First-principles data

With rev-vdW-DF2, we obtain for the Si-terminated hexagonal MoSi2(10-11) surface with one Si atom of its top plane replaced by Rh a perpendicular height of rhodium measured from the outermost atoms of the clean surface of 0.13 Å, a shift of Rh from its lattice site of 0.23 Å, a Rh–Si nearest-neighbour distance of 2.30 Å, a Rh–Mo nearest-neighbour distance of 2.71 Å, a Bader charge of the rhodium atom of -0.54 e and a Δr_max (host atoms) of 0.11 Å.